* PtCuAl4 [I422]: DFT (PBEsol) lattice constant a 6.097 angstrom, unit cell dimension c 4.946 angstrom, mass per unit volume 6.621 g/cm³, average nearest-neighbour interatomic distance 2.566 angstrom, shortest interatomic distance 2.473 angstrom
* Zn2C [No. 136]: DFT (r2SCAN) lattice constant a 4.754 angstrom, unit cell dimension c 3.312 angstrom, mass per unit volume 6.335 g/cm³, average nearest-neighbour interatomic distance 2.024 angstrom, shortest interatomic distance 2.024 angstrom
* ZnCdCl3Br [P3m1]: PBE+D3(BJ) lattice constant a 3.745 angstrom, unit cell dimension c 11.93 angstrom, mass per unit volume 4.173 g/cm³, average nearest-neighbour interatomic distance 2.594 angstrom, mean separation ⟨d⟩ between cadmium and its 6 closest neighbors 2.632 angstrom, mean separation ⟨d⟩ between zinc and its 6 closest neighbors 2.573 angstrom
* W2Mo2Se7Te [No. 156], In(Mo) (next to 6 Se), site fraction 1/6: PBE+D3(BJ) lattice constant a 3.343 angstrom, unit cell dimension c 25.73 angstrom, ⟨d⟩ from the doped site to its 6 NNs 2.745 angstrom, lattice volume change on a per-atom basis 2.132 %
* YSb [No. 216], Ca(Y), site fraction 1/16: DFT (r2SCAN) lattice constant a 6.955 angstrom, ⟨d⟩ from the doped site to its 4 NNs 3.141 angstrom, lattice volume change on a per-atom basis 0.637 %
* Bi2O2S [No. 139]: DFT (PBEsol) lattice constant a 3.816 angstrom, unit cell dimension c 11.90 angstrom, mass per unit volume 9.239 g/cm³, average nearest-neighbour interatomic distance 2.477 angstrom, shortest interatomic distance 2.300 angstrom
* Cs2MnF6 [Fm-3m]: DFT (PBEsol) lattice constant a 8.887 angstrom [expt.: a = 8.92 Å (K2PtCl6 type)]
* ScAsSe2Te [No. 160], Bi(Te), site fraction 1/7: PBE+D3(BJ) lattice constant a 3.866 angstrom, unit cell dimension c 27.86 angstrom, ⟨d⟩ from the doped site to its 3 NNs 2.822 angstrom, lattice volume change on a per-atom basis 0.001 %